Computed values

| compound | system | method | remark | result |
|---|---|---|---|---|
| reaction AlH2(dmap)* → AlH(dmap)* + H* on Al/Cu-terminated η2-CuAl(001) (axes b < c < a) | dmap: 1-dimethylamino-2-propoxide | harmonic transition-state theory on r2SCAN+rVV10//rev-vdW-DF2 | the same calculation in rev-vdW-DF2 missed its lab check on barriers | log10 of the rate constant of the forward reaction in s⁻¹ at 200 °C 4.5; log10 of the rate constant of the forward reaction in s⁻¹ at 300 °C 6.1; log10 of the rate constant of the forward reaction in s⁻¹ at 400 °C 7.2; log10 of the backward rate constant in site⁻¹ s⁻¹ at 300 °C and unit coverages 9.2; log₁₀ of the surface reaction probability per collision from the gas phase at 300 °C 0.0 |
| the reaction HF* → F* + H* on Al/Cu-terminated θ-CuAl2(101) | - | harmonic transition-state theory on r2SCAN+rVV10//rev-vdW-DF2 | the same calculation in rev-vdW-DF2 missed its lab check on barriers | log10 of the rate constant of the forward reaction in s⁻¹ at 200 °C 12.7; log10 of the rate constant of the forward reaction in s⁻¹ at 300 °C 12.5; log10 of the rate constant of the forward reaction in s⁻¹ at 400 °C 12.3; log10 of the backward rate constant in site⁻¹ s⁻¹ at 300 °C and unit coverages -3.3; log₁₀ of the surface reaction probability per collision from the gas phase at 300 °C -0.1 |
| the reaction SiF* + H* → HF* + Si* on Rh(100) | - | harmonic transition-state theory on r2SCAN+rVV10//rev-vdW-DF2 | the same calculation in rev-vdW-DF2 missed its lab check on barriers | log10 of the forward reaction rate per site in s⁻¹ at unit coverages and 200 °C -11.8; log10 of the forward reaction rate per site in s⁻¹ at unit coverages and 300 °C -7.4; log10 of the forward reaction rate per site in s⁻¹ at unit coverages and 400 °C -4.4; log10 of the backward rate constant in site⁻¹ s⁻¹ at 300 °C and unit coverages 9.4 |
| reaction Zr(CH3)CpCl2* + H* → ZrCpCl2* + CH4* on Al-terminated D023-ZrAl3(110) | - | harmonic transition-state theory on optB88-vdW//rev-vdW-DF2 | the same calculation in rev-vdW-DF2 missed its lab check on barriers | log10 of the forward reaction rate per site in s⁻¹ at unit coverages and 200 °C 3.8; log10 of the forward reaction rate per site in s⁻¹ at unit coverages and 300 °C 5.4; log10 of the forward reaction rate per site in s⁻¹ at unit coverages and 400 °C 6.5; log10 of the backward rate constant in site⁻¹ s⁻¹ at 300 °C and unit coverages -2.2 |
| reaction Sc(N(CH3)2)2* + H* → Sc(N(CH3)2)* + HN(CH3)2* on Sc/Si-terminated ScSi(010) (axes c < a < b) | - | harmonic transition-state theory on RPBE//rev-vdW-DF2 | the saddle is only one stage's, and another may be higher; a lower minimum lies just before the saddle; DFT didn't follow the whole path | log10 of the forward reaction rate per site in s⁻¹ at unit coverages and 200 °C 0.5; log10 of the forward reaction rate per site in s⁻¹ at unit coverages and 300 °C 3.0; log10 of the forward reaction rate per site in s⁻¹ at unit coverages and 400 °C 4.8 |
| reaction MoH2Cp2* → MoHCp2* + H* on Mo(321) precovered with 10.8 H per nm² | lateral cell area: 1.67 nm² | harmonic transition-state theory on RPBE//rev-vdW-DF2 | an adsorbate's ring lies on the surface, and has nearly left its metal; may be too fast, as any rise to the separated fragments isn't counted | log10 of the rate constant of the forward reaction in s⁻¹ at 200 °C 12.0; log10 of the rate constant of the forward reaction in s⁻¹ at 300 °C 12.1; log10 of the rate constant of the forward reaction in s⁻¹ at 400 °C 12.2 |
| reaction Ir(CH2CHCHCH2)(Cp)* → Ir(Cp)* + CH2CHCHCH2* on Ir(111) precovered with 7.4 O per nm² | lateral cell area: 1.61 nm² | harmonic transition-state theory on rev-vdW-DF2 | this method missed its lab check on clean surfaces' barriers; DFT didn't follow the whole path; may be too fast, as any rise to the separated fragments isn't counted | log10 of the rate constant of the forward reaction in s⁻¹ at 200 °C 3.2; log10 of the rate constant of the forward reaction in s⁻¹ at 300 °C 5.0; log10 of the rate constant of the forward reaction in s⁻¹ at 400 °C 6.3; log10 of the reactive sticking coefficient at 300 °C, neglecting site blocking by the layer -3.4 |
| splitting of adsorbed Al(CH3CH(CH2)CH3)3F into surface-bound Al(CH3CH(CH2)CH3)3 and one fluorine adatom on the aluminum-terminated (100) face of RuAl | - | harmonic transition-state theory on RPBE//rev-vdW-DF2 | only an estimate, as no saddle converged | log10 of the rate constant of the forward reaction in s⁻¹ at 200 °C 6.9; log10 of the rate constant of the forward reaction in s⁻¹ at 300 °C 8.0; log10 of the rate constant of the forward reaction in s⁻¹ at 400 °C 8.8 |
| the reaction Ni(tmeda)Cl2* → Ni(CH3N(CH3)CH2CHN(CH3)CH3)Cl2* + H* on Al/Ni-terminated NiAl(110) precovered with 5.5 C2H5 per nm² | 1.64 nm² cell, tmeda: tetramethylethylenediamine | harmonic transition-state theory on rev-vdW-DF2 | this method missed its lab check on clean surfaces' barriers; the layer has a lower arrangement that the search missed; the layer rearranges into a higher form than its reference, and a lower one may exist; the search may have missed a lower arrangement of the layer; the barrier may be too low, as DFT didn't follow the whole path; only an estimate, as no saddle converged; may be too fast, as any rise to the separated fragments isn't counted | log10 of the rate constant of the forward reaction in s⁻¹ at 200 °C -11.0; log10 of the rate constant of the forward reaction in s⁻¹ at 300 °C -6.5; log10 of the rate constant of the forward reaction in s⁻¹ at 400 °C -3.3; log10 of the reactive sticking coefficient at 300 °C, neglecting site blocking by the layer -15.7 |
| reaction Rh(CH2CHCH2)(CO)2* → Rh(CH2CHCH2)(CO)* + CO* on the Al/Rh termination of RhAl(110) precovered by CH2CHCH2 at 2.0 per nm² | lateral cell area: 1.01 nm² | harmonic transition-state theory on optB88-vdW//rev-vdW-DF2 | the same calculation in rev-vdW-DF2 missed its lab check on clean surfaces' barriers; may be too fast, as any rise to the separated fragments isn't counted | log10 of the rate constant of the forward reaction in s⁻¹ at 200 °C 10.4; log10 of the rate constant of the forward reaction in s⁻¹ at 300 °C 11.0; log10 of the rate constant of the forward reaction in s⁻¹ at 400 °C 11.3; log10 of the reactive sticking coefficient at 300 °C, neglecting site blocking by the layer 0.0 |
| the reaction SiH2I2* → SiH2I* + I* on Si-terminated MnP-type RhSi(011) (axes b < a < c) precovered with 4.4 PF3 per nm² | 1.58 nm² cell | harmonic transition-state theory on RPBE//rev-vdW-DF2 | the reactant is unbound in this method, so this means little | log10 of the rate constant of the forward reaction in s⁻¹ at 200 °C -12.8; log10 of the rate constant of the forward reaction in s⁻¹ at 300 °C -8.4; log10 of the rate constant of the forward reaction in s⁻¹ at 400 °C -5.4 |
| reaction (CH3)2NNH2* → N(CH3)2* + NH2* on Ru(0001) precovered with 2.9 tmm per nm² | 1.02 nm² cell, tmm: trimethylenemethane | harmonic transition-state theory on RPBE//rev-vdW-DF2 | may be too fast, as any rise to the separated fragments isn't counted; the reactant is unbound in this method, so this means little | log10 of the rate constant of the forward reaction in s⁻¹ at 200 °C 4.4; log10 of the rate constant of the forward reaction in s⁻¹ at 300 °C 5.8; log10 of the rate constant of the forward reaction in s⁻¹ at 400 °C 6.8 |
| reaction NiCl* → Ni* + Cl* on Ni-terminated δ-Ni2Si(100) (axes b < a < c) precovered with 15.3 Si per nm² | lateral cell area: 1.05 nm² | harmonic transition-state theory on optB88-vdW//rev-vdW-DF2 | the same calculation in rev-vdW-DF2 missed its lab check on clean surfaces' barriers; a bond is so stretched that an adsorbate may be little more than its pieces; the barrier may be far too high, as the path may not begin at the reactant's lowest pose | log10 of the rate constant of the forward reaction in s⁻¹ at 200 °C 7.4; log10 of the rate constant of the forward reaction in s⁻¹ at 300 °C 8.3; log10 of the rate constant of the forward reaction in s⁻¹ at 400 °C 8.9 |
| Si3H8* → SiH3SiHSiH3* + H* on Si-terminated tetragonal WSi2(112) with 14.5 preadsorbed Si atoms/nm² | lateral cell area: 1.24 nm² | harmonic transition-state theory on RPBE//rev-vdW-DF2 | the surface itself rearranges; the layer rearranges into a lower form than its reference; an adsorbed state may be short-lived; the search may have missed a lower arrangement of the layer; the reactant is unbound in this method, so this means little | log10 of the rate constant of the forward reaction in s⁻¹ at 200 °C 7.7; log10 of the rate constant of the forward reaction in s⁻¹ at 300 °C 8.4; log10 of the rate constant of the forward reaction in s⁻¹ at 400 °C 9.0 |
| adsorbed NbI5 reacting with adsorbed H to give adsorbed NbI4 plus adsorbed HI on the Si-terminated (10-12) surface of NbSi2 precovered with 9.8 H per nm² | lateral cell area: 1.53 nm² | harmonic transition-state theory on RPBE//rev-vdW-DF2 | the surface itself rearranges; the layer rearranges into a higher form than its reference, and a lower one may exist; the barrier may be too high, as the path starts above the reactants' lowest state; may be too fast, as any rise to the separated fragments isn't counted | log10 of the forward reaction rate per site in s⁻¹ at unit coverages and 200 °C -3.2; log10 of the forward reaction rate per site in s⁻¹ at unit coverages and 300 °C -0.3; log10 of the forward reaction rate per site in s⁻¹ at unit coverages and 400 °C 1.8 |
| splitting of surface-bound Si2Cl6 into surface-bound SiCl2SiCl3 and Cl on the Co/Si-terminated (100) face of CoSi already carrying 3.4 CO adsorbates per square nanometer | lateral cell area: 1.17 nm² | harmonic transition-state theory on r2SCAN+rVV10//rev-vdW-DF2 | the same calculation in rev-vdW-DF2 missed its lab check on clean surfaces' barriers; the slab's lower magnetic state isn't used; may be too fast, as any rise to the separated fragments isn't counted | log10 of the rate constant of the forward reaction in s⁻¹ at 200 °C 11.5; log10 of the rate constant of the forward reaction in s⁻¹ at 300 °C 11.6; log10 of the rate constant of the forward reaction in s⁻¹ at 400 °C 11.8 |